Simulation summary

| compound | case | functional | remark | switching barrier [meV per formula unit] | energy of the reversed state relative to the start, with the dopants left in place [meV per formula unit] | spontaneous polarization (half the charge switched along c) [μC/cm²] |
|---|---|---|---|---|---|---|
| polar orthorhombic (Pca21) HfO₂ with Nd on 6.25% of the cation sites and compensating vacancies on 1.56% of the O sites | -2% biaxially strained (111) film, disorder represented by a single Hf₃₀Nd₂O₆₃ SQS, concerted polarization flip, polar and spacer layers exchanging roles | DFT (r2SCAN) | not checked against measurements | 63.8 | 26.5 | 49.9 |